Calculated properties

Ta3Nb2Au [P4/mmm], (110) surface, 9.4 Å film | DFT-HSE06 | work function: 4.65 eV
ScPt2In(110) slab [Fm-3m], 6.9 Å thin film | vdW-DF3-opt1 | work function: 4.44 eV
Y3PdAg2(11-20) slab [P-3m1], 5.0 Å thin film | DFT-PBEsol | work function: 3.16 eV
LaCuAlSi2(100) slab [I-4m2], 6.1 Å thin film | DFT-HSE06 | work function: 3.79 eV
MnFe2PdNi2, slab cut parallel to the (110) plane, thickness ≈ 7 Å, indices referred to the ordered cell, Pt substituted for the outermost Mn | DFT-PBEsol | work function: 4.85 eV
CaAg2TeSe4(110) slab [Imma], 14.1 Å thin film | DFT-r2SCAN | work function: 4.87 eV
YPd2Sn(10-10) slab [P6_3/mmc], 11.8 Å thin film | r2SCAN+SOC | work function: 3.52 eV
NiAuIn2 [P-3m1], (11-20) surface, 6.2 Å film | r2SCAN+SOC | work function: 4.32 eV